r²SCAN run on BaCa3Zn3 (R-3m) finished: V/N = 31.1 Å^3/atom